DFT results

crystal  case  method  remark  per-atom atomization energy of the supported cluster, to free atoms and the bare surface [eV]
4-atom In cluster on clean TiSi2(001) in the C54 structure  most stable structure located, not reacted with the substrate  PBEsol  the same calculation in r2SCAN+rVV10 missed its lab check; the thin slab distorts; the surface is metastable, as it has a lower form  2.89
adsorbed Ru4 cluster on an α-cristobalite SiO2(101) slab with areal densities of 2.4 nm⁻² for OSi(CH3)3 and 2.4 nm⁻² for OH  most stable structure located, not reacted with the substrate  HSE06+D3(BJ)//r2SCAN+rVV10  the same calculation in r2SCAN+rVV10 missed its lab check; may include a change of the surface itself; an atom lies within the surface  2.55
a 4-atom Pt cluster on Rh(111)  lowest form found, unreacted with the surface  PBEsol  the same calculation in r2SCAN+rVV10 missed its lab check; a larger cell may hold a lower, longer shape; the program warned about an electronic state  5.72
a 6-atom Nb cluster on TiN(111), with a full layer of O in the places of the next N  lowest form found, unreacted with the surface  PBEsol  the same calculation in r2SCAN+rVV10 missed its lab check; a larger cell may hold a lower, longer shape; the program warned about an electronic state; an idealized termination  5.98
cluster of 2 Sb atoms on adsorbate-free Si(100) in the p(2×2) buckled-dimer reconstruction  most stable structure located, not reacted with the substrate  rev-vdW-DF2  the same calculation in r2SCAN+rVV10 missed its lab check  3.72
Ni_5/m-HfO2(-111) with 2.3 terminal OH/nm² and 2.3 bridging OH/nm²  most stable structure located, not reacted with the substrate  rev-vdW-DF2  the same calculation in r2SCAN+rVV10 missed its lab check; the program warned about an electronic state  3.26
supported Au_2 cluster on 1L SnS2 (1T polytype)  most stable structure located, not reacted with the substrate  HSE06+D3(BJ)//r2SCAN+rVV10  the same calculation in r2SCAN+rVV10 missed its lab check  1.81